First-principles data

We ran DFT (r2SCAN) on orthorhombic Y3Pd5 (Cmcm, orthorhombic) and found that its CIELAB lightness L* is 75, its a* coordinate in CIELAB color space is 2, its b* (CIELAB color) is 1 and its C* is 2.

When trigonal SrYPd2Ga2 (P-3m1, trigonal) is calculated with DFT (r2SCAN), the CIELAB lightness L* is 82, the a* coordinate in CIELAB color space is 0.00, the b* (CIELAB color) is 15 and the C* is 15.

When tetragonal MgCu3 (I4/mmm, tetragonal) is calculated with DFT (r2SCAN), the CIELAB lightness L* is 88, the a* coordinate in CIELAB color space is 5, the b* (CIELAB color) is 27 and the C* is 27.

When Pd2MnSn (Fm-3m) is calculated with DFT (r2SCAN), the CIELAB lightness L* is 69, the a* coordinate in CIELAB color space is 12, the b* (CIELAB color) is 7 and the C* is 14.

When orthorhombic Y3Mg2RhPt2Zn (Amm2, orthorhombic) is calculated with DFT (r2SCAN), the CIELAB lightness L* is 75, the a* coordinate in CIELAB color space is 10, the b* (CIELAB color) is 3 and the C* is 11.

When tetragonal Ti4NbIn3 (I4/mmm, tetragonal) is calculated with DFT (r2SCAN), the CIELAB lightness L* is 80, the a* coordinate in CIELAB color space is -2, the b* (CIELAB color) is 6 and the C* is 6.

We ran DFT (r2SCAN) on La3Pd3Cu2 (Cmcm) and found that its CIELAB lightness L* is 74, its a* coordinate in CIELAB color space is 4, its b* (CIELAB color) is 0.00 and its C* is 4.

We ran DFT (r2SCAN) on hexagonal ScNi2Cu3 (P6/mmm, hexagonal) and found that its CIELAB lightness L* is 80, its a* coordinate in CIELAB color space is 1, its b* (CIELAB color) is -1 and its C* is 1.

We ran DFT (r2SCAN) on tetragonal ZrGa2 (I41/amd, tetragonal) and found that its CIELAB lightness L* is 79, its a* coordinate in CIELAB color space is 0.00, its b* (CIELAB color) is -1 and its C* is 2.

We ran DFT (r2SCAN) on orthorhombic Ni5AuAl6 (Cmmm, orthorhombic) and found that its CIELAB lightness L* is 73, its a* coordinate in CIELAB color space is -6, its b* (CIELAB color) is -9 and its C* is 11.

We ran DFT (r2SCAN) on tetragonal Ca2Pd4ZnSn3 (P-4m2, tetragonal) and found that its CIELAB lightness L* is 83, its a* coordinate in CIELAB color space is -2, its b* (CIELAB color) is 10 and its C* is 10.

We ran DFT (r2SCAN) on tetragonal Ti2MnNiPd2Al2 (P-4m2, tetragonal) and found that its CIELAB lightness L* is 77, its a* coordinate in CIELAB color space is 0.00, its b* (CIELAB color) is -1 and its C* is 1.

When monoclinic Ca4Cu2Ag5 (P2/m, monoclinic) is calculated with DFT (r2SCAN), the CIELAB lightness L* is 86, the a* coordinate in CIELAB color space is -1, the b* (CIELAB color) is 5 and the C* is 6.

When orthorhombic SrRhGa4 (Cmcm, orthorhombic) is calculated with DFT (r2SCAN), the CIELAB lightness L* is 85, the a* coordinate in CIELAB color space is 1, the b* (CIELAB color) is 4 and the C* is 5.

When rhombohedral ordered ZnIn0.5Al0.5 (R-3m, rhombohedral) is calculated with DFT (r2SCAN), the CIELAB lightness L* is 93, the a* coordinate in CIELAB color space is -1, the b* (CIELAB color) is -2 and the C* is 3.

We ran DFT (r2SCAN) on TaVWMo (F-43m) and found that its CIELAB lightness L* is 81, its a* coordinate in CIELAB color space is 0.00, its b* (CIELAB color) is 0.00 and its C* is 1.